bare rutile TiO2(110), N atom (in C6H18HfN3; bonded to 2 C and Hf) of reacted Hf(NMe2)4 (split into C6H18HfN3 (on O and Ti) and C2H6N (on Ti)), coverage 0.87 per nm² by r2SCAN on r2SCAN+rVV10 geometries (remark: other products may be lower) → net Bader charge of the nitrogen atom in the ground state -1.30 e, Bader charge of N with the core hole (hole charge included) -1.20 e, Bader electron gain ΔN of the adsorbate in response to core ionization (overestimates the transferred charge) 0.28
wurtzite AlN, Y substitutional on Al next to interstitial N, charge -1, atom: N with 1 N at 1.49 Å, 2 Al at 1.76 to 1.87 Å and 1 Y at 2.19 Å, part of the defect by r²SCAN → net Bader charge on N in the ground state -1.50 e, defect-induced change in the Bader charge on nitrogen 0.90 e
beta-Si3N4, Hf substitutional on Si next to a N monovacancy, charge +3, on the N site with 3 Si at 1.73 Å, atom: N with 2 Si at 1.72 to 1.73 Å and 1 Hf at 1.98 Å, 2.0 Å from the defect by r²SCAN (remark: the vacancy's electrons may be shared out unevenly) → net Bader charge on N in the ground state -2.04 e, defect-induced change in the Bader charge on nitrogen 0.27 e
clean TiN(100), N atom (bonded to 2 C and Sn; N-C 1.44 to 1.45 Å, N-Sn 2.03 Å; one of 2 alike) of intact adsorbed Sn(NMe2)4, coverage 0.86 per nm² by r2SCAN on r2SCAN+rVV10 geometries (remark: at best metastable, as a reacted form is lower; the hole is probably overscreened in this small cell) → Bader charge of N with the core hole (hole charge included) -1.19 e, Bader electron gain ΔN of the adsorbate in response to core ionization (overestimates the transferred charge) 0.92
bare cubic TaN(100), distorted, surface N atom (bonded to 5 Ta, and to Si of the adsorbate; 0.6 Å below the adsorbate-free surface's top heavy atom) beside intact adsorbed SiH3(NiPr2), coverage 0.65 per nm² by r2SCAN on r2SCAN+rVV10 geometries (remark: the thin slab distorts; the surface is metastable, as it has a lower form; at best metastable, as a reacted form is lower) → net Bader charge of the nitrogen atom in the ground state -2.00 e, Bader charge of N with the core hole (hole charge included) -1.60 e
Si0.5Ge0.5(100), with OH on each dimer's Si and H on its Ge, on alternate sides of the row, N atom (in C11H24N3Zr; bonded to 2 C and Zr; one of 2 alike) of reacted ZrCp(NMe2)3 (turned into C11H24N3Zr (with H from the slab, on O)), coverage 0.82 per nm² by r2SCAN on r2SCAN+rVV10 geometries (remark: one random arrangement of the alloy; other products may be lower) → net Bader charge of the nitrogen atom in the ground state -1.28 e, Bader charge of N with the core hole (hole charge included) -1.21 e, Bader electron gain ΔN of the adsorbate in response to core ionization (overestimates the transferred charge) 0.12
bare Pt(111), N atom (in C5H16NSi2; bonded to H and 2 Si, and to Pt of the surface) of reacted SiMe3(NHSiMe3) (split into C5H16NSi2 (on Pt) and CH3 (on Pt)), coverage 0.94 per nm² by r2SCAN on r2SCAN+rVV10 geometries (remark: other products may be lower) → net Bader charge of the nitrogen atom in the ground state -1.74 e, Bader charge of N with the core hole (hole charge included) -1.52 e, Bader electron gain ΔN of the adsorbate in response to core ionization (overestimates the transferred charge) 0.64
(101)-oriented α-cristobalite SiO2 with a single-silanol surface concentration of 4.9 × 10¹⁴ cm⁻², N atom (in C7H14HfN3; bonded to H, N and Hf; accepting an H bond from O, donating an H bond to O) of the adsorbed product of the step O-Hf(C5H5)(NMe2)2* + N2H4 → O-Hf(C5H5)(NMe2)(NHNH2)* + HNMe2 (earlier: HfCp(NMe2)3 binds at O-H and loses NMe2 as HNMe2), coverage 0.61 per nm² by r2SCAN on r2SCAN+rVV10 geometries (remark: the product may have lower forms) → net Bader charge of the nitrogen atom in the ground state -0.94 e, Bader charge of N with the core hole (hole charge included) -0.89 e, Bader electron gain ΔN of the adsorbate in response to core ionization (overestimates the transferred charge) 0.15
IrO2 [P4_2/mnm], N in an interstitial position, most stable site, N takes a site of O and pushes that atom out, N next to 1 O, host O displaced off the lattice sites by r²SCAN → q_Bader(N) -0.27 e, nitrogen atomic volume V from Bader partitioning 7.9 Å3
TiN(001)/a-HfO2/TiN(001) stack, N atom (bonded to 4 Ti at 2.05 to 2.12 Å and 1 Hf at 2.17 Å; 2.2 Å from the defect's centre; in the electrode's outer plane) at a Ti vacancy (in the electrode's outer plane) in a stack by r²SCAN (remark: one small model of the interface; the stack has a lower, rebuilt form) → ground-state net Bader charge on the nitrogen atom -1.74 e
h-BN [P6_3/mmc], Mg substitutional on B next to H in an interstitial position, at the measured lattice, charge 0, atom: N with 1 H at 1.02 Å, 2 B at 1.45 Å and 1 Mg at 2.10 Å, 1.0 Å from the defect by r²SCAN → net Bader charge on N in the ground state -2.02 e, defect-induced change in the Bader charge on nitrogen 0.20 e
Mo(110) with one threefold-site O atom per two top-layer Mo atoms (2×1 periodicity), N atom (in C8H21N2Si; bonded to H, C and Si; donating an H bond to O) of reacted SiH2(NHtBu)2 (split into C8H21N2Si (on O) and H (on Mo)), coverage 0.55 per nm² by r2SCAN on r2SCAN+rVV10 geometries (remark: other products may be lower) → net Bader charge of the nitrogen atom in the ground state -1.55 e, Bader charge of N with the core hole (hole charge included) -1.38 e, Bader electron gain ΔN of the adsorbate in response to core ionization (overestimates the transferred charge) 0.32